r2SCAN meta-GGA predicts that B2GeMo4Tc [I4/mcm] has a total magnetic moment per atom of 0.0 μ_B/atom.